Simulation summary

Ag11V12O36 [C2] by r2SCAN+U -> bulk modulus K 41 GPa